First-principles data

mBEEF run on PdSiZr (space group Pnma), substitutional Sc impurity at the Zr site, 1-in-8 replacement (remark: doubtful: it includes the strain energy of another functional's geometry) finished: substitutional energy = 0.18 eV
OFR2 run on CdSe3Te3Zn5 (space group Cm), substitutional Au impurity at the Zn site (site 3 of 5), 1-in-15 replacement (remark: doubtful: it includes the strain energy of another functional's geometry) finished: substitutional energy = 1.98 eV
PET-MAD-S 1.6 (machine-learned potential) run on N7NbTa6 (space group Pm), substitutional Hf impurity at the Ta site (site 2 of 3), 1-in-12 replacement finished: substitutional energy = -1.00 eV
HSE06 run on MgO4SiZn (space group Pmc2_1), substitutional Li impurity at the Mg site, 1-in-4 replacement (remark: doubtful: it includes the strain energy of another functional's geometry) finished: substitutional energy = 3.52 eV
r2SCAN run on Ba2LaNbO6 (space group C2/m), Pb substituting for Nb, 1 in 4 finished: substitutional energy = 9.01 eV
MACE-MPA-0 (machine-learned potential) run on Cu3PSe4 (space group Pmn2_1), substitutional Sn impurity at the Se site (site 2 of 3), 1-in-16 replacement finished: substitutional energy = 0.75 eV
r2SCAN+SOC run on In2Ru (space group P4/mmm), substitutional Mg impurity at the In site, 1-in-16 replacement finished: substitutional energy = -0.04 eV
LDA run on CaIr2Si2Sr (space group P4mm), substitutional Ni impurity at the Ir site, 1-in-8 replacement (remark: doubtful: it includes the strain energy of another functional's geometry) finished: substitutional energy = 0.84 eV
r2SCAN run on Bi4O11Ta2 (space group P-1), substitutional Zr impurity at the Ta site (site 1 of 2), 1-in-4 replacement finished: substitutional energy = 0.66 eV
PET-MAD-S 1.6 (machine-learned potential) run on stannite Cu2GeS4Zn, substitutional Bi impurity at the Zn site, 1-in-4 replacement finished: substitutional energy = 2.83 eV
HSE06 run on Ga4V2Zr (space group I4/mmm), substitutional Ta impurity at the Zr site, 1-in-4 replacement finished: substitutional energy = 1.53 eV
r2SCAN run on Cu6GeZn5 (space group P2/m), substitutional Co impurity at the Cu site (next to 4 Cu, 2 Ge and 6 Zn), 1-in-12 replacement (remark: doubtful: the cells may differ in a second way, such as a distortion that only some of them made, so their differences needn't come from the stated change) finished: substitutional energy = 0.21 eV
MS1 run on As8GaIn7 (space group I-4m2), substitutional P impurity at the As site (next to 4 In), 1-in-16 replacement (remark: doubtful: it includes the strain energy of another functional's geometry) finished: substitutional energy = 0.03 eV
MACE-MPA-0 (machine-learned potential) run on AsCdHK2 (space group P2_1/m), substitutional Ga impurity at the Cd site, 1-in-8 replacement finished: substitutional energy = 0.08 eV
HSE06 run on In3Ga5P2As6 (space group P1), Pb substituting for Ga (site 1 of 5), 1 in 10 (remark: doubtful: it includes the strain energy of another functional's geometry) finished: substitutional energy = 1.79 eV
r2SCAN run on anti-ThCr2Si2-type BiLa2O2, substitutional Re impurity at the Bi site, 1-in-5 replacement finished: substitutional energy = 5.59 eV
HSE06+D3(BJ) run on MoS3SeTa (space group R3m), substitutional Te impurity at the Se site, 1-in-4 replacement (remark: doubtful: it includes the strain energy of another functional's geometry) finished: substitutional energy = 0.70 eV
PBEsol run on A15 Nb3Te, substitutional S impurity at the Te site, 1-in-16 replacement finished: substitutional energy = 0.26 eV
PBEsol run on Co2Hf5Sb (space group Fmmm), substitutional Sc impurity at the Hf site (3-fold site), 1-in-20 replacement (remark: doubtful: it relaxed to a cell whose proportions differ from the given one's by over 8%) finished: substitutional energy = -0.17 eV
rVV10 run on S6Sn2Zr (space group P-31m), substitutional N impurity at the S site, 1-in-18 replacement finished: substitutional energy = 2.37 eV
r2SCAN+rVV10 run on FePt5 (space group P-62m), substitutional Ni impurity at the Fe site, 1-in-6 replacement finished: substitutional energy = 0.99 eV
PET-OMat-S (machine-learned potential) run on 4Hc-Se2Ta (space group P6_3mc), substitutional Cd impurity at the Ta site (site 1 of 2), 1-in-12 replacement (remark: doubtful: it includes the strain energy of another functional's geometry) finished: substitutional energy = 2.76 eV
PBEsol run on AlRuZr (space group P31m), substitutional Sn impurity at the Al site, 1-in-9 replacement finished: substitutional energy = 0.14 eV
r2SCAN run on CuO7P2Zn (space group C2), substitutional F impurity at the O site (site 1 of 4), 1-in-28 replacement finished: substitutional energy = 0.73 eV